Calculated properties

cubic F6Fr2InNa in Fm-3m, No. 225 | PBEsol (remark: doubtful) | harmonic mean of the directional hole effective masses 1.992 m_0